| Crystal | Symmetry | Method | Result |
|---|---|---|---|
| trigonal CdTlRbBr6 | P312, #149 | r2SCAN+rVV10 | Rb 4p electron count per atom (filled states) 6.0; DOS-weighted average of E − E_VBM over occupied Rb 4p states -8.90 eV; Tl 6s electron count per atom (filled states) 1.1; DOS-weighted average of E − E_VBM over occupied Tl 6s states -5.36 eV; Tl 6p electron count per atom (filled states) 1.4; Cd 4d electron count per atom (filled states) 10 |
| monoclinic PtRuSb6 | C2/m, #12 | r2SCAN+rVV10 | Ru 4d electron count per atom (filled states) 7.6; occupied Ru 4d band centre relative to E_F -2.54 eV; Pt 5d electron count per atom (filled states) 8.9; occupied Pt 5d band centre relative to E_F -4.52 eV; Sb 5s electron count per atom (filled states) 1.7; occupied Sb 5s band centre relative to E_F -9.74 eV |
| monoclinic SrLiKCl4 | P21/m, #11 | r2SCAN+rVV10 | K 3p electron count per atom (filled states) 6.0; DOS-weighted average of E − E_VBM over occupied K 3p states -11.37 eV; Cl 3p electron count per atom (filled states) 5.8; DOS-weighted average of E − E_VBM over occupied Cl 3p states -1.21 eV |
| monoclinic Zr2Sc3 | C2/c, #15 | DFT-r2SCAN | Sc 3d electron count per atom (filled states) 1.8; occupied Sc 3d band centre relative to E_F -0.95 eV; Zr 4d electron count per atom (filled states) 3.2; occupied Zr 4d band centre relative to E_F -1.05 eV |
| tetragonal InCu2Zr2 | P4/mbm, #127 | DFT-r2SCAN | In 5p electron count per atom (filled states) 2.6; occupied In 5p band centre relative to E_F -2.69 eV |
| FePt5 | P-62m | DFT-r2SCAN | Fe 3d electron count per atom (filled states) 6.4; occupied Fe 3d band centre relative to E_F -3.91 eV; Pt 5d electron count per atom (filled states) 9.0; occupied Pt 5d band centre relative to E_F -3.45 eV |
| C19H16BrNO | P21 | r2SCAN+rVV10 | C 2p electron count per atom (filled states) 2.8; DOS-weighted average of E − E_VBM over occupied C 2p states -5.05 eV; H 1s electron count per atom (filled states) 0.7; DOS-weighted average of E − E_VBM over occupied H 1s states -6.25 eV; O 2p electron count per atom (filled states) 4.6; DOS-weighted average of E − E_VBM over occupied O 2p states -4.31 eV |
| rhombohedral AuPd4Mg2Te | R-3m, #166 | DFT-r2SCAN | Pd 4d electron count per atom (filled states) 9.5; occupied Pd 4d band centre relative to E_F -2.97 eV; Au 5d electron count per atom (filled states) 9.8; occupied Au 5d band centre relative to E_F -4.36 eV; Te 5s electron count per atom (filled states) 1.8; occupied Te 5s band centre relative to E_F -12.67 eV |
| rhombohedral Ga2RuSr | R-3m, #166 | DFT-r2SCAN | Ru 4d electron count per atom (filled states) 7.7; occupied Ru 4d band centre relative to E_F -1.72 eV; Ga 4s electron count per atom (filled states) 1.2; occupied Ga 4s band centre relative to E_F -6.47 eV; Ga 4p electron count per atom (filled states) 2.3; occupied Ga 4p band centre relative to E_F -2.71 eV |
| Ti6Ni5Pt | P-1 | DFT-r2SCAN | Ti 3d electron count per atom (filled states) 2.9; occupied Ti 3d band centre relative to E_F -2.14 eV; Ni 3d electron count per atom (filled states) 8.8; occupied Ni 3d band centre relative to E_F -2.39 eV; Pt 5d electron count per atom (filled states) 8.9; occupied Pt 5d band centre relative to E_F -4.57 eV |
| CrFe8 | I4/mmm | DFT-r2SCAN | Cr 3d electron count per atom (filled states) 5.0; occupied Cr 3d band centre relative to E_F -3.13 eV; Fe 3d electron count per atom (filled states) 6.8; occupied Fe 3d band centre relative to E_F -2.56 eV |
| orthorhombic GaLaSr2O5 | Fmmm, #69 | DFT-r2SCAN | Ga 4p electron count per atom (filled states) 0.8; DOS-weighted average of E − E_VBM over occupied Ga 4p states -3.38 eV; O 2p electron count per atom (filled states) 5.1; DOS-weighted average of E − E_VBM over occupied O 2p states -1.92 eV |
| tetragonal Ru4MgSc5 | P4/mmm, #123 | DFT-r2SCAN | Sc 3d electron count per atom (filled states) 1.8; occupied Sc 3d band centre relative to E_F -1.78 eV; Ru 4d electron count per atom (filled states) 7.6; occupied Ru 4d band centre relative to E_F -1.79 eV |
| tetragonal Pd3WTi4 | P4/mmm, #123 | DFT-r2SCAN | Ti 3d electron count per atom (filled states) 2.8; occupied Ti 3d band centre relative to E_F -1.92 eV; W 5d electron count per atom (filled states) 5.2; occupied W 5d band centre relative to E_F -2.05 eV; Pd 4d electron count per atom (filled states) 9.2; occupied Pd 4d band centre relative to E_F -3.85 eV |
| orthorhombic InTlCl2 | Amm2, #38 | r2SCAN+rVV10 | Cl 3p electron count per atom (filled states) 5.4; DOS-weighted average of E − E_VBM over occupied Cl 3p states -3.31 eV |
| monoclinic Sn3Co2 | C2/c, #15 | DFT-r2SCAN | Co 3d electron count per atom (filled states) 8.0; occupied Co 3d band centre relative to E_F -1.61 eV; Sn 5s electron count per atom (filled states) 1.5; occupied Sn 5s band centre relative to E_F -7.24 eV; Sn 5p electron count per atom (filled states) 2.6; occupied Sn 5p band centre relative to E_F -3.19 eV |